Simulation summary

At the LAK ΔSCF on r2SCAN geometries level, a Ga atom (neighbours O at 1.89, 1.90, 1.93 and 1.94 Å; H at 1.76 Å; nearest metal Zn at 2.81 Å; 1.76 Å from the defect) at interstitial H (charge -1; as H on metal; nearest metals Ga at 1.8 Å, In at 2.0 Å, Ga at 2.9 Å, In at 2.9 Å and In at 3.0 Å) in a-InGaZnO4 (remark: not checked against measurements; a learned potential made the glass; usually not the lowest form at this charge; without the cell's charged background, about 0.2 eV higher per unit of positive charge) shows a Ga 2p core-level binding energy shift relative to the Ga average in the defect-free film of 0.00 eV.